1. Cu2MgSiS4 (Pmn21): HSE06 with spin-orbit coupling where it matters, at 300 K density-of-states mass of the holes in HSE06 1.32 mₑ
2. Ta$_{2}$Cr$_{3}$Si (20-21) surface (P6$_{3}$/mmc), non-spin-polarized: r²SCAN+rVV10 surface energy 3.74 J/m2